DFT results

When a vacancy on the O sublattice in triclinic Hf$_2$Li$_2$Mg$_{27}$O$_{40}$Zn$_8$ (P1) is calculated with the study of a defect in DD-RSH-CAM (with r²SCAN's lattice and size correction), the min(E$_T$ − E$_V$, E$_C$ − E$_T$) for the deepest defect level in DD-RSH-CAM is 1.04 eV. We ran a hydrogen-like model (on r²SCAN's band mass) on H in an interstitial position in orthorhombic GeHgNa$_2$O$_4$ (Pmn2$_1$) (remark: a hydrogen-like estimate) and found that its min(E$_T$ − E$_V$, E$_C$ − E$_T$) for the deepest defect level in DD-RSH-CAM is 0.07 eV and its interstitial H donor level below the CBM (DD-RSH-CAM) is 0.07 eV.